Computed values

r²SCAN predicts that BeGeB2P4 (space group I-4) has a shear modulus G of 107 GPa and a modulus of elasticity of 250 GPa. Meep, on PBEsol with the gap of HSE06 gives tetragonal Mo$_2$Mg$_2$PbSr$_3$O$_{12}$ (space group P4$_2$/n, tetragonal) (gap: HSE06, wavelength: 248, period: 100, width: 30, height: 150) an ER of the wire-grid polarizer (WGP) at 248 nm of 20.4 dB and a WGP transmittance at 248 nm of 45 %. r²SCAN predicts that cubic Ga$_3$NiCa (space group Pm$\bar{3}$m, cubic) has a theoretical density of 5.39 g/cm^3, a decomposition energy (negative if stable) of 207 meV per atom, a cohesive energy of 3.38 eV atom⁻¹ and a DOS at the Fermi level of 0.28 per eV per atom. r2SCAN+rVV10 gives RhSiSe (space group Pbca) a calculated band gap of 0.81 eV. r²SCAN gives orthorhombic Ni$_3$La$_4$O$_{10}$ (space group Cmce, orthorhombic) a formation enthalpy of -2.69 eV atom⁻¹. r2SCAN+rVV10 gives SnGeTe2 (space group Pm) a shear modulus G of 23 GPa and a modulus of elasticity of 57 GPa. HSE06 predicts that monoclinic GaAg$_2$RbCs$_2$S$_4$ (space group P2$_1$/c, monoclinic) has a calculated band gap of 3.18 eV. r2SCAN+rVV10 predicts that Cs2TeSeS (space group Cc) has a magnetic moment of 0.00 μ_B/atom. r2SCAN+U predicts that monoclinic WO$_2$F (space group C2/c, monoclinic) has a theoretical density of 6.59 g/cm^3 and a decomposition energy (negative if stable) of 60 meV per atom. G0W0 from HSE06 with spin-orbit coupling predicts that MgAgAs-type PbAuY (start: HSE06) has an energy margin of the class assignment at the G0W0 level of 0.21 eV and an E$_{inv}$ (G0W0, negative for inverted bands) of -0.21 eV. r2SCAN, with HSE06's ε∞ predicts that NiTa2O6 (space group Pbcn) has a maximum phonon frequency ω$_{max}$ at Γ (with NAC) of 873 cm^-1 and a refractive index for light polarised along the slowest principal axis of 2.23. r²SCAN predicts that trigonal Mg$_4$B$_7$F (space group P$\bar{3}$m1, trigonal) has a formation enthalpy of -0.61 eV atom⁻¹. HSE06 predicts that orthorhombic Ga$_2$YLaO$_6$ (space group Pmc2$_1$, orthorhombic) has a calculated min. direct gap of 5.63 eV, a theoretical density of 6.74 g/cm^3 and a decomposition energy (negative if stable) of 54 meV per atom. HSE06 gives LiGe3N4 (space group Imm2) a calculated band gap of 3.94 eV. GGA-PBEsol gives tetragonal ordered Hf$_{0.75}$Zr$_{0.25}$O$_2$ (space group P$\bar{4}$2m, tetragonal) (remark: without LO-TO splitting) a highest phonon wavenumber at q = 0 (without LO–TO splitting) of 711 cm^-1. DD-RSH-CAM with spin-orbit coupling predicts that Sr7Al6HfO18 (space group R-3) has a calculated E$_g$^dir − E$_g$ (DD-RSH-CAM) of 0.03 eV.